Calculated properties

Bi2Se2Te, sheet, two layers, parallel, Se over Te by HSE06@PBE → theoretical bandgap 1.29 eV
CdNiS$_2$ (P3m1, #156) by LDA (remark: doubtful: it relaxed to a cell whose proportions differ from the given one's by over 8%) → theoretical bandgap 0.00 eV